Simulation summary

1. Pd2Ni, (001) film, about 12 Å thick ({110} on the underlying cubic axes), with Cu for the outermost Pd: DFT (PBEsol) density of states within about 0.2 eV of the Fermi level 1.432 states/eV per atom, spin polarisation near the Fermi level -68.78 %, largest spin moment on one atom 0.841 μB
2. K2NiF4-type potassium tetrafluorocobaltate(II), (001) slab, 13.0 Å film: r2SCAN meta-GGA work function 2.64 eV
3. Ta7Cr6 (R-3m), (10-11) surface, 12.6 Å film: N12 (remark: doubtful: it includes the strain energy of another functional's geometry) surface energy 3.31 J/m2
4. Pd₂P (Fm3̄m), (111) slab, 9.8 Å film: vdW-DF3-opt2 work function 4.66 eV
5. La₃NiAlS₇ (P6₃): DFT (PBEsol) (remark: not the ground state) largest spin moment on one atom 1.192 μB
6. Fe₃Ni₅ (Cmmm), Mo atom occupying a Fe lattice site (next to 4 Fe and 8 Ni), 1 in 12: PET-OMat-S (machine-learned potential) substitution energy 0.61 eV
7. Ru₂CuAl₃ (Pmma), (100) slab, 10.4 Å film: r²SCAN+SOC work function 4.81 eV
8. AgSn₅ (Cmmm), (010) slab, 22.0 Å film: DFT-LDA calculated band gap 0.00 eV
9. CsBiSTe (R3m): sX-LDA mean electron effective mass 0.18 m_e
10. HfSb2 (Pnnm), (010) surface, 3.7 Å film: rev-vdW-DF2 (remark: doubtful: it includes the strain energy of another functional's geometry) surface energy 0.91 J/m2
11. SnAs4S7 (Cm): DFT (PBEsol) density 4.108 g/cm³, mean distance to the nearest neighbour 2.417 Å, lattice constant a 13.22 Å, lattice constant b 3.624 Å, lattice constant c 11.36 Å, β of the conventional cell 107.2 °
12. In₄Al₂P₅Sb (P1): HSE06 hybrid DFT calculated widest gap near the Fermi level 1.305 eV, calculated gap between filled and empty levels 1.305 eV